Simulation summary

- orthorhombic Y5Ge6 (space group Cmmm), Sn substitutional on Ge (9-fold site), 1 in every 18 substituted: r²SCAN ΔE_sub 0.48 eV
- tetragonal Ti8Ta (1 1 0) surface (space group I4/mmm), 6.1 Å slab: HSEsol E_vac − E_F 4.00 eV
- tetragonal MoPtPdNi (space group P4mm): EAM (force field) (remark: doubtful: it relaxed to a cell whose proportions differ from the given one's by over 8%) bulk modulus 162 GPa
- MnBiO4 (space group I41/amd), (110) surface, 10.2 Å film: r2SCAN+rVV10 net magnetic moment μ 0.33 μB/atom
- hexagonal CaPd2Sn (10-10) surface (space group P63/mmc), 3.9 Å slab: PBEsol calculated E_g 0.00 eV
- monoclinic Pb4SnSTe4 (0 1 0) surface (space group Cm), 4.6 Å slab: LDA calculated E_g 1.03 eV
- cubic PdAl2 (space group Fm-3m): r²SCAN density of electronic states g(E) within roughly 0.4 eV on either side of the Fermi level 0.367 states/eV per atom
- orthorhombic Cd2HgTe3 (1 0 0) surface (space group Cmc21), 13.8 Å slab: HSE12s calculated E_g 1.72 eV
- tetragonal SrScP (1 0 0) surface (space group P4/nmm), 10.4 Å slab: HSE03 calculated E_g 0.00 eV
- Bi3CuGeSe7 (space group P63): MACE-MPA-0 (machine-learned potential) elastic tensor component C44 10.93 GPa, Γ-point frequency of the computational cell's topmost phonon branch 265.3 cm⁻¹, Poisson's ratio (Voigt–Reuss–Hill average) 0.281, polycrystalline P-wave velocity 2.320 km s⁻¹, transverse acoustic velocity v_T in polycrystalline form 1.280 km s⁻¹, Debye temperature Θ_D from the average sound velocity 140.3 K
- tetragonal Y2HfN3 (space group I4/mmm), neutral Hf-on-Y antisite defect, vs. pure elements, 30 atoms/cell: PET-OMAD-S (machine-learned potential) formation energy E_f -0.20 eV
- hexagonal Ru2IrCo (space group P-6m2): r²SCAN net magnetic moment μ 0.42 μB/atom
- In5As2Sb3 (space group R-3m), (11-20) surface, 6.1 Å film: PBEsol density of electronic states g(E) within roughly 0.2 eV on either side of the Fermi level 0.531 states/eV per atom
- rhombohedral Ta4TiC5 (space group R-3m), B substitutional on C (site 2 of 3), 1 in every 20 substituted: PBEsol density of electronic states g(E) within roughly 0.4 eV on either side of the Fermi level 0.305 states/eV per atom
- rhombohedral Ag2MnSnBr6 (space group R-3): PBEsol+SOC largest atomic spin magnetic moment 4.325 μ_B, largest absolute orbital contribution to an atom's magnetic moment 0.013 μ_B
- tetragonal OsAl2 (0 0 1) surface (space group I4/mmm), 4.1 Å slab: PBEsol (remark: doubtful) E_vac − E_F 3.53 eV